compound	space group	system	theory	remark	result
Ir(EtCp)(CO)2 adsorbed on Ir(111) precovered with 1.9 (EtCp) per nm²	-	1.61 nm² cell	RPBE//rev-vdW-DF2	the same calculation in rev-vdW-DF2 missed its lab check on clean surfaces; an adsorbate's ring lies on the surface, and has nearly left its metal	adsorption energy E_ads (negative = bound) 0.22 eV; shift in adsorption energy vs. the clean surface (positive if weaker) 1.31 eV
reduced-density amorphous InGaZnO4 (ρ = 5.24 g cm⁻³)	-	O atom (neighbours Ga at 1.75 Å (which has 3 O), Zn at 1.98 Å (5 O), Zn at 2.01 Å (4 O); 3.06 Å from the defect) at an O vacancy (charge +2; the missing O was bonded to 2 Ga and 1 Zn; nearest metals Ga at 2.3 Å, Ga at 2.8 Å, Zn at 3.4 Å and In at 4.0 Å), broadening width 1 eV, energies corrected to reproduce the experimental peak in ZnO	LAK with a full core hole on r²SCAN geometries	such values missed their lab check; a learned potential made the glass	X-ray absorption onset E_onset at the O K edge (0.25 Mb criterion) 529.96 eV; centroid energy of the O K-edge absorption spectrum between 528 and 548 eV 538.31 eV; photon energy of the 1st of 3 absorption maxima at the oxygen K edge 530.5 eV; O K-edge absorption peak energy (2nd of 3 peaks) 534.0 eV; E_peak (O K-edge absorption, peak 3 of 3) 538.9 eV
AlN(10-10) with 1 ML of NH2 on Al and 1 ML of H on N (1 ML = one per top-layer atom of that element)	-	surface N atom (bonded to 3 H and Al; donating 2 H bonds to F, donating an H bond to N; 0.1 Å above the adsorbate-free surface's top heavy atom) beside intact adsorbed WF6, adsorbate coverage of 1.08 per nm²	r²SCAN ΔSCF on r²SCAN+rVV10 geometries	its lab check passed, but had no case like this; at best metastable, as a reacted form is lower; a bond of the surface opens	E_B(N 1s) (adsorbate-free surface E_vac = 0, calibrated to one experimental line) 404.21 eV; N 1s relative binding energy (substrate line set to zero) 3.35 eV; initial-state N 1s chemical shift referenced to the substrate signal 1.89 eV; N 1s core-level shift from the substrate line (final-state part only) 1.46 eV
gaseous nBu	-	name: butyl radical	binary-encounter-Bethe (BEB) theory on G0W0 levels//ωB97X-D3(BJ)	not checked against measurements	total electron-impact ionization cross section at 70 eV 11.9 Å²; total electron-impact ionization cross section at 100 eV 11.5 Å²; total electron-impact ionization cross section at 200 eV 8.98 Å²; total electron-impact ionization cross section at 500 eV 5.21 Å²; total electron-impact ionization cross section at 1000 eV 3.14 Å²
gaseous PCl2(NHMe)	-	name: dichloro(methylamino)phosphine	G0W0@ωB97X-D3(BJ)//ωB97X-D3(BJ)	not checked against measurements	ionisation energy of occupied level 13, counted from the highest, degenerate levels grouped 23.0 eV; ionisation energy of occupied level 14, counted from the highest, degenerate levels grouped 24.8 eV; ionisation energy of occupied level 15, counted from the highest, degenerate levels grouped 26.0 eV; ionisation energy of occupied level 16, counted from the highest, degenerate levels grouped 28.9 eV
Si(100)-(2×1), with one H on each dimer atom	-	etch step Br2(g) → Br (on a further Si) + Br (on a further Si), with the surface's Si-Si parted, and Si-H formed (the first reaction of Br2 near the Si-Si back bond of (*Si)SiBr3; once the site has reacted with 2 HBr), 1.18 nm² cell	r²SCAN+rVV10	this method missed its lab check on barriers; another bond may react more easily	activation energy E_a with respect to the adsorbed reactant state 1.10 eV; transition-state energy relative to the separated reactants 0.73 eV; reverse barrier 1.47 eV; overall energy barrier (largest rise from any state to a later one) 1.10 eV
scission by HF(aq) with H3PO4(aq) of the Si–N bond in the Si(NHSiH3)2F-NHSiH3 cluster model of SiN_x	-	1 M pre-complexed etchant, +3 explicit H2O, associative route	ωB97M-V/SMD//B3LYP-D4	this method missed its lab check	G(INT4, adduct) − G(separated reactants) at 25 °C -5.9 kJ/mol; free-energy difference at 25 °C (fifth intermediate, an adduct, minus separated reactants) -50.6 kJ/mol
amorphous HfSiO4 network	-	reaction Si-O + H2S → Si-SH + H-O of one molecule with one Si-O bond, at one 1.61 Å bond picked for a low transition state and for a low product, with the attacked Si bonded to 4 O, and the leaving O to 1 Si and 1 Hf at an angle of 137° to the bond, at the transition state	r²SCAN+rVV10	a learned potential made the glass; other bonds change too; the highest of 2 saddles; the attacked bond doesn't fully break; a higher saddle may lie on the way	imag. freq. (rest of host fixed) 675 cm-1; distance between the attacked Si and the leaving O 1.68 Å; interatomic distance from the attacked Si center to the S of the reacting molecule 3.07 Å; S(molecule)–H(transferred) distance 1.68 Å; O(leaving)–H(transferred) distance 1.21 Å
interstitial O near the interface of SiO2 on the polar faces of GaN	-	0.1 Å into the GaN from interface 1, the Ga face, (0001), of GaN against SiO2, bonded to 2 Si at charge 0, bonded to 2 Ga at charge -2	HSE06	one site in one model; the defect moves or rebonds away from this site	total spin moment in charge state 0 0.00 μ_B; nearest-neighbor distance of the O atom, to Si, charge state 0 1.626 Å; Q(O) from IAO analysis, charge state 0 -0.93 e
As on Si's site near the interface of SiO2 on Si0.75Ge0.25(001) strained to Si	-	interface 1, depth 1.2 Å into a-SiO2, 4 oxygen neighbors	HSE06	one site in one model	total spin moment in charge state 0 1 μ_B; nearest-neighbor distance of the As atom, to O, charge state 0 1.765 Å; Q(As) from IAO analysis, charge state 0 1.34 e; peak single-atom spin from Hirshfeld population analysis, on Si, in the 0 charge state 0.49 μ_B
bixbyite In2O3	Ia-3	N on O's site next to a vacancy of O, net spin 0 μB at charge +3 and 1 μB at charge +2, in a metastable form at charge +2	HISS	one charge is never the lowest (negative U); the pair isn't bound at some charges; the host also self-traps holes; from an extrapolated curve; such barriers missed their lab check, and real ones can be far lower	Marcus hole-capture barrier, q = +2 2.06 eV
parallel-plate capacitor of wurtzite-type Al0.67Sc0.33N(0001) with both Mo(110) plates grounded	-	8 cation planes thick, ordered alloy with zigzag chains of the rarer cation, at +2% biaxial strain, bcc Mo strained to fit the film, abrupt single-domain model, at the interface that the polarization points toward	r²SCAN+rVV10	not checked against measurements; the electrode is strained by up to 5.7%	d_int (last cation plane of the film to first plane of the electrode) 2.53 Å; electrode rumpling (first atomic layer) 0.40 Å; Q_Bader/A of the electrode's nearer half -2.80 e/nm²; average net Bader charge of the outermost N in the film -2.21 e; greatest out-of-plane protrusion of the film's N atoms past its interfacial cation layer -0.31 Å
monoclinic hafnium oxide	-	Rh_i, charge 0, spin 1/2, about C1 symmetry, nucleus: Hf with 7 O at 2.04 to 2.24 Å, 4.05 Å from the atom with the most spin	r²SCAN on HSE06 geometries	hardly checked against measurements for such a metal; this charge is never the stable one; the isotropic part lacks core polarization	A_iso(¹⁷⁷Hf) 5.46 MHz; axial part (A∥ − A_iso)/2 of the ¹⁷⁷Hf hyperfine tensor 0.81 MHz
hydroxylated hexagonal La2O3(0001), with 10.0 OH per nm²	-	surface O atom (bonded to 2 H and 2 La; donating an H bond to Cl, donating an H bond to O; 0.2 Å above the adsorbate-free surface's top heavy atom) beside intact adsorbed MoO2Cl2, coverage 0.83 per nm²	r²SCAN ΔSCF on r²SCAN+rVV10 geometries	its lab check passed, but had no case like this; one of several forms of this termination; the surface is metastable, as it has a lower form; partly dissociated, with a bond stretched by over 18%; the substrate's O line converged slowly; a bond of the surface opens; a little less sure, as it converged slowly	O 1s relative binding energy (substrate line set to zero) 4.04 eV; O 1s core-level shift from the substrate line (final-state part only) 1.84 eV
β-silicon nitride	-	Pd_Si, charge -3, spin 1/2, about C1 symmetry, nucleus: N with 3 Si at 1.68 to 2.12 Å and 1 Pd at 2.06 Å, 2.06 Å from the atom with the most spin	DD-PBE0 on HSE06 geometries	-	a_iso(¹⁴N) 0.98 MHz; nitrogen-14 anisotropic hyperfine parameter (A∥ − a)/2 2.11 MHz; quadrupolar coupling constant C_Q for nitrogen-14 1.12 MHz; Voronoi atomic spin population ρ 0.029 electrons
Bi(O2CCF3)3(s)	-	molecules joined by long bonds, space group P21/c, 4 formula units per primitive cell	r²SCAN+rVV10//rev-vdW-DF2	the same calculation in rev-vdW-DF2 missed its lab check on differences between like compounds; melting and decomposition are ignored; a very soft mode may overstate the entropy and pressure	common logarithm of the equilibrium vapor pressure in Pa at 25 °C -13.4; common logarithm of the equilibrium vapor pressure in Pa at 175 °C -2.8; common logarithm of the equilibrium vapor pressure in Pa at 225 °C -0.8; common logarithm of the equilibrium vapor pressure in Pa at 275 °C 0.9; temperature for a sublimation pressure of 1 Torr 591 K
rutile germanium dioxide	-	Os_Ge, N↑ − N↓ equivalent to 2 μB at q = 0 and 1 μB at q = -1	HISS	such values missed their lab check	optical ionization energy (vertical) for electron detrapping from charge -1 1.55 eV; E_em for hole capture at q = -1 (vertical, if radiative) 3.49 eV
hexagonal boron nitride	-	nearest-neighbor V_B–Si_B pair, at the measured lattice, charge -1, spin 1/2, about C1 symmetry, nucleus: N with 2 B at 1.42 to 1.58 Å and 1 Si at 1.64 Å, part of the defect, 2.81 Å from the atom with the most spin	r²SCAN on HSE06 geometries	in a test radical the isotropic part was over 25% off the all-electron value	a_iso(¹⁴N) -0.39 MHz; nitrogen-14 anisotropic hyperfine parameter (A∥ − a)/2 0.49 MHz
amorphous InGaZnO_x (In/Ga/Zn molar ratio 1/1/4)	-	Zn atom (bonded to 4 O at 1.97 to 2.01 Å), defect-free, melt-quenched sample 5	LAK on r²SCAN geometries	such values missed their lab check; a learned potential made the glass	C_Q(⁶⁷Zn) -11.2 MHz
the gas-phase protolysis WO2Cl2 + (CH3)2NNH2 → WO2(CH3N(CH3)NH)Cl + HCl	-	-	ωB97M-V//ωB97X-D3(BJ)	-	Eckart transmission coefficient for the highest-energy transition state at 100 °C 1.3; Eckart transmission coefficient for the highest-energy transition state at 200 °C 1.2; Eckart transmission coefficient for the highest-energy transition state at 300 °C 1.1; Eckart transmission coefficient for the highest-energy transition state at 400 °C 1.1
gaseous ZrCl4(PMe3)	-	name: tetrachloro(trimethylphosphine)zirconium	binary-encounter-Bethe (BEB) theory on G0W0 levels//ωB97X-D3(BJ)	not checked against measurements	σ_max (total electron-impact ionization) 31.3 Å²; electron energy at the peak of the ionisation cross section 68 eV
a free-standing (-111) film of 5 cation layers cut from monoclinic (P21/c) Hf0.5Zr0.5O2	-	Hf and Zr in alternate planes, with 4 × (O replaced by NH) on each face per 44 Å² cell	r²SCAN+rVV10	not checked against measurements	surface stress along the 6.73 Å cell edge (tensile positive) 1.43 N/m; shear surface stress along the 6.73 Å cell edge (absolute value) 0.49 N/m
pristine Ru(0001) slab	-	band of the bend of CH bonded to two C and Ru (mixed with the skeletal bend at CH bonded to two C and Ru; the 5th highest in wavenumber of 7 such; one mode per cell) at the reacting site after the step aniline → NHPh* + H* (aniline dissociates at a bond to H), supercell cross-section 1.0 nm²	r²SCAN+rVV10	not checked against measurements; the product may have lower forms	out-of-plane IR intensity per cell 0.2 km/mol
reaction Ti(N(CH3)2)3(Cp)* → Ti(N(CH3)2)2(Cp)* + N(CH3)2* on N/Ti-terminated TiN(100)	-	-	harmonic transition-state theory on rev-vdW-DF2	this method missed its lab check on barriers	base-10 logarithm of the forward reaction rate constant in s⁻¹ at 200 °C 0.5; base-10 logarithm of the forward reaction rate constant in s⁻¹ at 300 °C 2.7; base-10 logarithm of the forward reaction rate constant in s⁻¹ at 400 °C 4.2
hydroxylated anatase TiO2(001) slab with 4.7 terminally bound OH per nm² of surface	-	N atom (in H3N2; bonded to H and N, and to Ti of the surface; accepting an H bond from O) of the adsorbed product of the step OH* + N2H4 → NHNH2* + H2O, adsorbate coverage of 0.78 per nm²	PBEsol ΔSCF on r²SCAN+rVV10 geometries	not checked against measurements; the real surface's full reconstruction is left out; the product may have lower forms	ΔE_B(N 1s) relative to N coordinated by 2 H and one N in N2H4 gas -1.19 eV
gaseous Rh(CH3O)3	-	-	ωB97X-D3(BJ)	-	electric dipole magnitude 3.55 D
a-In-Ga-O (cation ratio In:Ga = 1:2)	-	O atom (bonded to 1 In and 2 Ga; 3.06 Å from the defect) at interstitial H (charge +1; as a hydroxyl; nearest metals Ga at 2.2 Å, Ga at 2.4 Å, Ga at 2.7 Å, Ga at 2.7 Å and Ga at 2.8 Å)	r²SCAN	such values missed their lab check; a learned potential made the glass; includes a lasting rearrangement of the glass	¹⁷O quadrupole coupling constant (C_Q) 5.16 MHz; η (EFG) 0.48
amorphous Ga-Zn oxide (Ga:Zn = 2:1)	-	O atom (bonded to 3 Ga; 3.32 Å from the defect) at interstitial H (charge -1; as a hydroxyl; nearest metals Ga at 2.3 Å, Zn at 2.5 Å, Ga at 2.7 Å, Zn at 2.8 Å and Ga at 2.9 Å)	r²SCAN	not checked against measurements; a learned potential made the glass; metals trap two of the electrons; without the cell's charged background, about 0.2 eV higher per unit of positive charge; with the core hole its sign may differ	initial-state ΔBE(O 1s) vs. the O mean in the defect-free film 0.12 eV; O 1s binding energy shift without final-state effects, relative to the same atom in the absence of the defect -0.10 eV
abstraction reaction Nb(CH3O)5 + CH3 → Nb(CH3O)4(HCHO) + CH4 in the gas phase	-	-	transition-state theory with Eckart tunneling on r²SCAN-D4//ωB97X-D3(BJ)	not checked against measurements	log10 of the bimolecular rate constant in cm³/(molecule·s) at 100 °C (high-pressure limit) -16.6; log10 of the bimolecular rate constant in cm³/(molecule·s) at 200 °C (high-pressure limit) -16.1; log10 of the bimolecular rate constant in cm³/(molecule·s) at 300 °C (high-pressure limit) -15.7; log10 of the bimolecular rate constant in cm³/(molecule·s) at 400 °C (high-pressure limit) -15.3
single Mg atom adsorbed on monolayer 1T-HfS2	-	-	PBEsol	the same calculation in r2SCAN+rVV10 missed its lab check on barriers	adatom migration barrier for hopping in the most favourable direction 0.563 eV
VSi2	P6222	free-standing 0.61 nm diameter [0001] nanowire, 15 atoms per repeat, as V5Si10	RPBE on rescaled r²SCAN geometries	this method missed its lab check on elements' work functions; partly reconstructed from the ideal cut	work function Φ 4.67 eV
gaseous TaFCl2	-	name: dichlorofluorotantalum	binary-encounter-Bethe (BEB) theory on G0W0 levels//ωB97X-D3(BJ)	not checked against measurements; a ground state's spin is unsure; spin-contaminated	σ_max (total electron-impact ionization) 12.7 Å²; electron energy at the peak of the ionisation cross section 72 eV